According to HSE, Sr2CN2F2 (space group P-3m1) has an E_f of -2.25 eV per atom.
According to HSE, Al1 Cr1 F6 (space group R3̄, rhombohedral) has a highest spin magnetic moment among all atomic sites of 2.581 μB.
At the r²SCAN level, ordered Ba₀.₅Ca₀.₅As (space group P6̄m2, hexagonal) shows a wavenumber of the lowest-lying optical phonon at the Brillouin zone centre (negative if imaginary) of 98.81 cm-1.
At the N12 level, As3 In6 N1 P2 (space group P3m1, trigonal) shows a theoretical E_gap of 0.00 eV.
At the LDA level, Al1 Cu4 Sc1 (space group F4̄3m, cubic) shows an electronic DOS in a window of about ±0.2 eV centered on the Fermi energy of 0.176 states/eV per atom.
At the HSE level, Ni2AgZn (space group P4/mmm) shows a theoretical E_gap of 0.00 eV.
At the r²SCAN level, Ag3 As1 Se4 (space group P4̄3m, cubic) (-2.4% biaxial strain in the (111) plane) shows a unit-cell edge length a of 5.901 Å, a crystal density of 5.783 g/cm^3, an average nearest-neighbor distance ⟨dNN⟩ of 2.469 Å, a shortest As–neighbor distance in the first coordination shell of 2.384 Å, a longest center-to-vertex distance in the As coordination polyhedron of 2.391 Å and a perpendicular strain ε⊥ along the (111) normal of 2.833 %.
At the GGA-PBEsol level, body-centered cubic vanadium (+0.75% uniaxial strain along [111]) shows an electron-phonon resistivity at 300 K of 24.5 μΩ·cm. Measurements on unstrained V (Im-3m) find a resistivity of 20.1 μΩ cm (298 K).
At the GGA-PBEsol level, Cd1 Pd7 (space group Fm3̄m, cubic) shows a wavenumber of the lowest-lying optical phonon at the Brillouin zone centre (negative if imaginary) of 97.36 cm-1.
According to LDA, LuScTe2BrCl (space group Pmm2) (+1.5% biaxial strain in the (001) plane) has a ΔE vs. the undeformed cell of 3.797 meV per atom and an average in-plane normal stress (+ tensile, − compressive) of 1.520 GPa.
According to r²SCAN, Ag10 In1 Sn1 (space group C2/m, monoclinic) (+3% biaxial strain in the (001) plane) has a longest center-to-vertex distance in the Sn coordination polyhedron of 3.091 Å and a perpendicular strain ε⊥ along the (001) normal of -4.921 %.
According to r²SCAN, La2 S1 Se2 (space group Immm, orthorhombic) has a crystal density of 4.600 g/cm^3, an average nearest-neighbor distance ⟨dNN⟩ of 2.968 Å, a unit-cell edge length a of 4.268 Å, a length of lattice vector b of 5.894 Å, a c lattice constant of 13.43 Å and an average La-site bond length (6 nearest neighbors) of 2.979 Å.
According to LDA, Ba1 Cu2 O4 (space group I4₁/a, tetragonal) has a theoretical E_gap of 0.66 eV.
According to HSEsol, VC (vanadium carbide) (space group Cmcm, orthorhombic) has an electronic DOS in a window of about ±0.2 eV centered on the Fermi energy of 0.327 states/eV per atom and an average band velocity magnitude at EF of 6.603 10⁵ m/s.
According to HSE, N4 Ta1 Ti1 Zr2 (space group Pmm2, orthorhombic) (on the lattice of HfZr2TiN4) has a theoretical E_gap of 0.00 eV.
According to HSE, Al1 Mo1 Ni1 (space group P6̄m2, hexagonal) (remark: doubtful) has an E_f of -0.09 eV per atom.
According to r²SCAN, Pd1 Sb1 Sr1 (space group P6̄m2, hexagonal) (+1% uniaxial strain along [1-100]) has a wavenumber of the lowest-lying optical phonon at the Brillouin zone centre (negative if imaginary) of 89.61 cm-1.
According to LDA (VWN), Ag2 Pt3 Sr1 (space group P6/mmm, hexagonal) has an electronic DOS in a window of about ±0.2 eV centered on the Fermi energy of 0.368 states/eV per atom.
According to r²SCAN, Hg2 Mg2 S3 Se1 (space group R3m, rhombohedral) (-1% biaxial strain in the (11-20) plane) has a ΔE vs. the undeformed cell of 1.293 meV per atom and an average in-plane normal stress (+ tensile, − compressive) of -0.823 GPa.
At the GGA-PBEsol level, Au4 Rh1 Ru3 (space group C222, orthorhombic) shows an atomic volume of 15.1 Å^3/atom.
At the GGA-PBEsol level, NaSrScF6 (space group P312) shows a K0 of 52 GPa.
According to PBEsol+U, Co1 Gd1 Ge3 (space group Fmm2, orthorhombic) has an electronic DOS in a window of about ±0.4 eV centered on the Fermi energy of 0.323 states/eV per atom, a spin polarization around the Fermi energy of 2.45 % and a highest spin magnetic moment among all atomic sites of 6.901 μB.
At the HSE03 level, Cu2 In2 Mg1 S5 (space group Cm, monoclinic) (+1.5% biaxial strain in the (010) plane) shows an atomic volume of 22.3 Å^3/atom.
According to GGA-PBEsol, K1 Li2 Sb1 (space group Fm3̄m, cubic) has a stiffness matrix element C44 of 13.59 GPa, a Poisson's ratio (Voigt–Reuss–Hill average) of 0.236, a longitudinal sound velocity vl (polycrystalline) of 3.935 km s⁻¹, a speed of sound (shear waves, polycrystal) of 2.312 km s⁻¹ and a Debye characteristic temperature from elastic data of 269.9 K.